Computed values

formula; space group; system; theory; remark; volume per atom [A^3/atom]
tetragonal AgCu2Cl4; P-42m, tetragonal; pressurized to 2 GPa; AM05; -; 22
tetragonal FeCoNi2; I4/mmm, tetragonal; -; optPBE-vdW; -; 11
monoclinic C4H3As3; Pc, monoclinic; -; r2SCAN+D4; -; 17
Pd3NiAu2; P4/mmm; no spin; PBEsol; -; 15
CsLuTe2; P63/mmc; -; PBEsol; -; 36
monoclinic NaBiHf2O6; C2/m, monoclinic; -; PBEsol; -; 16
hexagonal TiNbGaC; P-6m2, hexagonal; -; r2SCAN; -; 14
trigonal NiAgB2F8; P-3m1, trigonal; -; PBEsol; -; 13
orthorhombic TiSnTe4; Cmc21, orthorhombic; -; r2SCAN+rVV10; -; 30
tetragonal Ti2MnAu2CoAl2; P-4m2, tetragonal; -; PBEsol; doubtful; 14
V6MnCo; Cmmm; at 5 GPa; r2SCAN+rVV10; -; 12
Ti2V2CN3; Cmmm; +3.6% uniaxial strain along [001]; PBEsol; -; 9